At the HSE06 hybrid DFT level, LuRhIn (space group #62) (DFT-r2SCAN optimised structure, b_0 < a_0 < c_0) shows a ballistic conductance per area (across the (001) plane) of 0.252 ×10¹⁵ S/m², a ballistic conductance per area (across the (100) plane) of 0.396 ×10¹⁵ S/m², a ballistic conductance per area (across the (010) plane) of 0.557 ×10¹⁵ S/m², a ballistic conductance per area (across the (110) plane) of 0.537 ×10¹⁵ S/m², a ballistic conductance per area (across the (101) plane) of 0.351 ×10¹⁵ S/m² and a ballistic conductance per area (across the (011) plane) of 0.516 ×10¹⁵ S/m². According to r2SCAN ΔSCF on r2SCAN+rVV10 geometries, an N atom (bonded to 2 C and Si) of intact adsorbed SiMe3(NEt2) on Ru(0001) with a quarter monolayer of atomic oxygen adsorbed at hcp hollows in a (2×2) arrangement (θ = 0.99 nm⁻²) (remark: not checked against measurements) has an initial-state part of the N 1s shift (relative to N bonded to 2 C and Si in gaseous SiMe3(NEt2), after adding the adsorbate-free surface's work function) of 1.52 eV. According to r2SCAN+rVV10, the reaction HCl(g) → Cl* + H* (dissociative adsorption; Cl goes to the Ga adatom and H to the Ga rest atom) at an adatom and the nearest rest atom (bare Ga and bare Ga) on clean GaN(0001) surface with gallium adatoms in a (2×2) arrangement (lateral cell area of 1.05 nm²) has a length of the new Cl-Ga bond in the product of 2.15 Å and a length of the new H-Ga bond in the product of 1.64 Å. At the r2SCAN+rVV10 level, layered hexagonal (held flat) Al0.67Sc0.33N with Zn on 18.8% of the cation sites and compensating vacancies on 6.25% of the N sites (stress-free, one quasi-random Al23Sc16Zn9N45 cell) (remark: not checked against measurements) shows an energy relative to the wurtzite phase of 20.5 meV per formula unit. At the transition-state theory on r2SCAN+rVV10 level, the reaction Si-Si + H2 → Si-H + H-Si of one molecule with one Si-Si bond in silicon (amorphous, hydrogenated, 10 at.% H, cell formula H12Si108) (for cleavage of one 2.37 Å bond selected for a low saddle-point energy, between the attacked Si (bonded to 4 Si) and the leaving Si (bonded to 4 Si, at 84°, 121° and 131° to the bond)) (remark: not checked against measurements; a learned potential made the glass; other bonds change too; some cells of the glass have a lower form; the highest of 2 saddles; a higher saddle may lie on the way; no tunnelling or back reaction) shows a log10 of the rate per bond in s⁻¹ (in equilibrium with the gas at 1 bar, 400 °C) of -1.3 and a log10 of the rate per bond in s⁻¹ (in equilibrium with the gas at 1 bar, 900 °C) of 2.1. According to r2SCAN on HSE06 geometries, F on O's site in HfSiO4 (space group I41/amd) (charge 0, spin 1/2, about Cs symmetry, nucleus: O with 1 Si at 1.61 Å and 2 Hf at 2.17 Å, 1.61 Å from the atom with the most spin) (remark: this charge is never the stable one) has a net spin on the atom (in its Voronoi cell) of 0.057 electrons. At the r2SCAN+rVV10 level, NF3 on clean AlN(10-10) (undissociated, 1.08 molecules/nm²) (remark: at best metastable, as a reacted form is lower in r2SCAN+rVV10) shows a net Bader charge on the adsorbate of -0.06 e and a vacuum level shift on adsorption of -0.40 eV. At the PBEsol on HSE06 geometries level, Zn on Si's site next to interstitial Cu in diamond cubic Si (space group Fd-3m) (charge 0, spin 1/2, about Cs symmetry, nucleus: Si with 4 Si at 2.36 to 2.37 Å, 2.36 Å from the atom with the most spin, mean of 2 alike) shows a net spin on the atom (in its Voronoi cell) of 0.028 electrons. According to RPBE//rev-vdW-DF2, CH3CNHCH2* dissociation to CH3CNHCH* + H* at the (111) surface of rhodium (remark: not checked against measurements) has a reaction energy (each species adsorbed separately) of -0.31 eV. At the binary-encounter-Bethe (BEB) theory on Hartree-Fock orbitals with an ωB97M-V threshold level, gaseous GeMe(SiH3) (name: methyl(silyl)germanium) (remark: not checked against measurements) shows a total electron-impact ionization cross section at 70 eV of 11.5 Å², a total electron-impact ionization cross section at 100 eV of 10.6 Å², a total electron-impact ionization cross section at 200 eV of 7.83 Å², a total electron-impact ionization cross section at 500 eV of 4.33 Å² and a total electron-impact ionization cross section at 1000 eV of 2.56 Å². At the a collision-limit estimate on r2SCAN-D4//PBE0-D3(BJ) level, the gas-phase reaction Sn(tBu)(NMe2)3 → Sn(NMe2)3 + tBu (remark: not checked against measurements) shows a log10 of an upper bound on the high-pressure rate constant in s⁻¹ (200 °C) of 2.9, a log10 of an upper bound on the high-pressure rate constant in s⁻¹ (300 °C) of 5.9 and a log10 of an upper bound on the high-pressure rate constant in s⁻¹ (400 °C) of 8.1. According to r2SCAN ΔSCF on r2SCAN+rVV10 geometries, an O atom (in Cl2H2MoNO; bonded to Mo) of the adsorbed product of the step O-MoOCl3* + NH3 → O-MoOCl2(NH2)* + HCl (earlier: MoOCl4 binds at O-H and loses Cl as HCl) on α-cristobalite SiO2(101) slab with single (Q3) silanols at a coverage of 4.9 nm⁻² (θ = 0.61 nm⁻²) (remark: its lab check passed, but had no case like this; the product may have lower forms) has a core-level O 1s binding energy (from the vacuum level of the adsorbate-free surface, calibrated to one measured line) of 538.06 eV, a core-level O 1s binding-energy shift (relative to the substrate's own line) of 0.09 eV, an initial-state part of the O 1s shift (relative to the substrate's own line) of 1.66 eV and a final-state (screening) part of the O 1s shift (relative to the substrate's own line) of -1.57 eV.